Simulation summary

perovskite KNiF3 | PBEsol | atomic volume 13 Å³ per atom